Calculated properties

Ge(100)-(2×1) passivated with one Br per dimer atom (two per dimer), etch step (*Ge)GeBr3 + F(g) → *Ge• + GeBr3F(g) (F• breaking the last Ge-Ge back bond; once the site has reacted with 2 Br2), surface unit cell of 1.28 nm² / HSE06-D3(BJ)//r²SCAN+rVV10 with a ωB97M-V cluster correction (remark: r2SCAN+rVV10 missed its lab check on barriers; includes the strain of a crowded layer; other bonds change too; semilocal DFT tends to lower or remove radicals' barriers) / reverse barrier (from the adsorbed products) 5.00 eV / overall barrier (largest rise from any state to a later one, desorption included) 0.53 eV
Si(001)-2×1 topped by a layer of Ge and otherwise clean, reaction AsH* → As* + H* (decomposition of an adsorbed fragment; the group's H moves to a surface Ge atom that is bonded to its site) bridging neighbouring atoms of two dimers in one row (Ge and Ge), 2.36 nm² surface cell / HSE06-D3(BJ)//r²SCAN+rVV10 (remark: r2SCAN+rVV10 missed its lab check on barriers; its electronic state is in doubt) / reverse barrier 0.77 eV